Simulation summary

tantalum nickel selenide (Ta2NiSe5) in Cmcm, No. 63 (crystal structure from r²SCAN, cell edges a, b, c in order of increasing length) was studied in r²SCAN+SOC + Boltzmann transport with a constant mean free path (remark: the same calculation in r2SCAN missed its lab check; without dispersion, so weakly bound layers or chains may lie too far apart; the mean Hall coefficient's sign depends on the scattering that is assumed; so anisotropic that a polycrystal's value can lie far from the mean), where its n_H(295 K) from the magnitude of the mean Hall coefficient equals 0.282 ×10²² cm⁻³ and its μ_Hall/ℓ (T = 295 K, MFP ℓ in nm) equals 1.77 cm2/V·s.
Within rev-vdW-DF2, ring-C6 adsorbed on Si-terminated NiSi2(111) (ring-C6: a ring of bare carbon atoms) (remark: the surface itself rearranges) is found to have a shortest C-Si distance (adsorbate C, surface Si) of 1.87 Å, a shortest C-Ni distance (adsorbate C, surface Ni) of 2.20 Å and a longest C–C bond in the adsorbed species of 1.49 Å.
Within HSE06, a Na_Hf center in hafnium oxide (HfO2) in Pca21, No. 29 (remark: this charge state isn't settled) is found to have a Na–O nearest-neighbour bond length for charge +1 of 2.06 Å, a displacement of Na from the lattice site in charge state +1 of 0.33 Å, a Na–O nearest-neighbour bond length for charge -1 of 2.06 Å, a displacement of Na from the lattice site in charge state -1 of 0.25 Å, a Na–O nearest-neighbour bond length for charge -3 of 2.17 Å and a displacement of Na from the lattice site in charge state -3 of 0.07 Å.
the electron-induced heterolytic cleavage InCl(OH)2 → In(OH)2⁺ + Cl⁻ in the gas phase was studied in r²SCAN-D4//ωB97X-D3(BJ) (remark: not checked against measurements), where its reaction threshold energy from thermochemistry at 0 K equals 7.91 eV.